Simulation summary

Within RPBE//rev-vdW-DF2, the decomposition of SiH2Cl2* into SiH2Cl* and Cl* over Si-terminated C54 TiSi2(111) with N(CH3)2 preadsorbed at 3.7 × 10¹⁴ cm⁻² (simulation cell of 1.36 nm² in the surface plane) (remark: not checked against measurements; an adsorbed state may be short-lived; it may split as it lands; the layer rearranges into a higher form than its reference, and a lower one may exist) is found to have a reaction energy at infinite separation of the adsorbed species of 0.48 eV.

a free pair of neutral nitrogen and antimony atoms (lowest electronic state found, relative to the separated-atom limit) was studied in scalar-relativistic MP2 (remark: not checked against measurements), where its interaction energy ΔE_int at 0.45 Å equals 1017.0 eV, its interaction energy ΔE_int at 0.5 Å equals 754.9 eV, its interaction energy ΔE_int at 0.6 Å equals 426.3 eV, its interaction energy ΔE_int at 0.7 Å equals 251.8 eV, its interaction energy ΔE_int at 0.8 Å equals 155.3 eV and its interaction energy ΔE_int at 0.9 Å equals 99.12 eV.

gaseous InMeF (name: fluoro(methyl)indium) was studied in r²SCAN-D4//ωB97X-D3(BJ) (remark: not checked against measurements), where its first vertical ionization energy equals 8.24 eV, its adiabatic ionization energy equals 7.26 eV, its VEA equals 1.45 eV, its AEA equals 1.78 eV and its E(neutral) − E(anion) at the anion's equilibrium geometry equals 1.92 eV.

H loss from adsorbed AlH(CH3)2 to give Al(CH3)2* and H* on Al/Ni-terminated NiAl(110) with 12.8 atoms/nm² of predeposited Al (simulation cell of 0.94 nm² in the surface plane) was studied in optB88-vdW//rev-vdW-DF2 (remark: the same calculation in rev-vdW-DF2 missed its lab check on clean surfaces' barriers; an adsorbed state may be short-lived; the surface itself rearranges; the top lies below the separated reactants or products), where its reverse reaction barrier with respect to separately adsorbed products equals -0.06 eV.

Within r²SCAN+rVV10, the reaction Sc (adatom) + In (top layer) → Sc (top layer) + In (adatom) (incorporation of an adatom) on clean InN(11-20) (1.40 nm² cell) is found to have a Bader charge of the Sc atom (as an adatom) of 1.23 e and a Bader charge of the Sc atom (in the top layer) of 1.86 e.

Within DFT-PBEsol, O diffusing along the Σ7 (321) grain boundary with symmetric tilt about [-111] in face-centred cubic Rh (remark: the same calculation in r2SCAN missed its lab check) is found to have a ΔE_seg (reference: most stable solute site in bulk Rh, negative = segregation favored) of -1.22 eV.

substitutional P on the Ni site 0.7 Å below the Ni-terminated δ-Ni2Si(100) surface (axes chosen so that b < a < c) was studied in BEEF-vdW on rescaled rev-vdW-DF2 geometries (remark: the same calculation in rev-vdW-DF2 missed its lab check on pure metals; the clean slab may be magnetic), where its reaction energy for substituting P for Ni, consuming PH3(g) and releasing 3/2 H2(g) and ferromagnetic Ni(s) equals 0.12 eV.

Within DFT (r2SCAN), a Ga atom (bonded to 4 O at 1.81 to 1.91 Å) (the lower in coupling of 2 such) in amorphous In-Ga oxide (In:Ga = 3:1) (defect-free, quenched sample 2) (remark: such values missed their lab check; a learned potential made the glass) is found to have a C_Q(⁷¹Ga) of 13.6 MHz and a η (EFG) of 0.55.

Within RPBE, B19 MoRh [Pmma, #51] (remark: not checked against measurements; the phonons aren't converged; the lattice has imaginary phonons at 295 K in one or more functionals) is found to have an e-ph coupling constant of 0.569, an a-axis transport EPC constant of 0.591, an electron–phonon transport coupling parameter λ_tr for current along b of 0.618, a transport EPC constant λ_tr (c axis) of 0.476 and a logarithmic average phonon frequency ω_log of 18.2 meV.

H interstitial in amorphous In-Zn-O (In:Zn = 1:2) (structure 1, 156 atoms per cell) was studied in HISS + transition-state theory with r²SCAN prefactors (remark: a learned potential made the glass; the activation energy is too high, to judge by measurements), where its defect diffusivity at 100 °C in charge state +1, as log10(D in cm²/s) equals -17.3, its defect diffusivity at 200 °C in charge state +1, as log10(D in cm²/s) equals -13.9, its defect diffusivity at 300 °C in charge state +1, as log10(D in cm²/s) equals -11.7 and its defect diffusivity at 400 °C in charge state +1, as log10(D in cm²/s) equals -10.1.

Within DFT (r2SCAN), the intrinsic stacking fault on (111) in cubic InP (indium(III) phosphide) [F-43m, #216] (ε_∥ = +2% (biaxial, in-plane, tension positive)) is found to have an expansion normal to the fault plane of 0.026 Å and an electron potential energy discontinuity at the fault, positive if higher on the cation-face side of 0.049 eV.

Within transition-state theory on optB88-vdW//r²SCAN+rVV10, MoO2Br2 adsorbed on amorphous HfO2 with 6.7×10¹⁴ OH/cm² (A = 1.19 nm², P = 10 Pa) (remark: not checked against measurements; one patch of a glass that a learned potential made) is found to have a log10 of the fractional coverage of physisorbed or chemisorbed intact molecules in equilibrium with the gas at 250 °C, not counting reactions of 0.0.

A full inhibitor layer of methanesulfonic acid (bound by MeSO3H → CH3SO3* + ½ H2) on clean Cu(111) surface (surface cell area 1.48 nm², 5.4 molecules nm⁻²) was studied in r²SCAN+rVV10 (remark: this method missed its lab check on layers' densities and losses), where its total reaction energy of the layer divided by its number of molecules equals -1.23 eV and its reaction energy of putting back the most weakly held molecule equals -1.09 eV.

gaseous CoF3⁻ (quartet, anion of: cobalt trifluoride) was studied in ωB97X-D3(BJ), where its harmonic frequency 1 of 6 (lowest to highest) equals 101 cm-1, its harmonic frequency 2 of 6 (lowest to highest) equals 130 cm-1, its harmonic frequency 3 of 6 (lowest to highest) equals 170 cm-1, its harmonic frequency 4 of 6 (lowest to highest) equals 476 cm-1, its harmonic frequency 5 of 6 (lowest to highest) equals 515 cm-1 and its harmonic frequency 6 of 6 (lowest to highest) equals 558 cm-1.

Within binary-encounter-Bethe (BEB) theory on Hartree-Fock orbitals with an ωB97M-V threshold, gaseous cyclopentanone is found to have a peak total electron-impact ionisation cross-section of 12.6 Å².

An H atom (neighbours Ga at 1.67 Å (which has 4 O), Ga at 1.72 Å (4 O); nearest O at 2.49 and 2.55 Å) at an O vacancy holding two H (charge +2; as one H on metal and a hydroxyl; the missing O was bonded to 1 In and 2 Ga; nearest metals Ga at 1.6 Å, Ga at 2.0 Å, In at 2.6 Å, Ga at 3.2 Å and Ga at 3.3 Å) in amorphous mixed oxide of indium, gallium and zinc in the atomic proportions 1:4:1 was studied in LAK on r²SCAN geometries (remark: such values missed their lab check, which had only other elements; a learned potential made the glass), where its ²H QCC (C_Q) equals 0.104 MHz and its η (EFG) equals 0.04.